Simulation summary

* a-InGaZnO4 at a low density of 4.75 g/cm³, O atom (bonded to 1 Ga and 2 Zn at 1.85 to 2.01 Å), defect-free, quenched sample 8: HSE06 on r²SCAN geometries (remark: such values missed their lab check; a learned potential made the glass) C_Q(¹⁷O) 5.17 MHz